Crystal, Space group, Theory, Result
LaPd4Au, Cmmm, r2SCAN, hyperbolic bandwidth 0.00 eV; mean imaginary dielectric constant ε₂ due to interband transitions at wavelengths of 800 to 2500 nm 27
CrCaF5, Immm, r2SCAN+U, calculated band gap 3.5 eV
C12H10N2O3, P-1, r2SCAN+rVV10, ΔHf -0.1 eV atom⁻¹
Rh2NbIn, I4/mmm, r2SCAN, reflectivity at 450 nm 56 %; reflectivity at 550 nm 53 %; reflectivity at 633 nm 53 %; reflectivity at 650 nm 53 %
AlInSc2C, P4/mmm, r2SCAN, Fermi-level density of states 0.13 per eV per atom
RbLaMgS3, Cmcm, HSE06, calculated band gap 3.9 eV
Ti2PdCuGa2, P-6m2, r2SCAN, interband contribution to ε2 at 0.5 eV 33; interband contribution to ε2 at 0.75 eV 28; interband contribution to ε2 at 1 eV 27; interband contribution to ε2 at 1.25 eV 25; interband contribution to ε2 at 1.5 eV 25; interband contribution to ε2 at 2 eV 20
Ga4Au3Ba2Sb, P-4m2, r2SCAN, ħω_p 3.40 eV; root mean square (RMS) electron velocity on the Fermi surface 5.62 ×10⁵ m/s; ρ0 × λ 25.0 ×10⁻¹⁶ Ω m²; smallest principal plasma frequency 1.72 eV; maximum plasma frequency 3.99 eV; resistivity–mean free path product along the best axis 18.6 ×10⁻¹⁶ Ω m²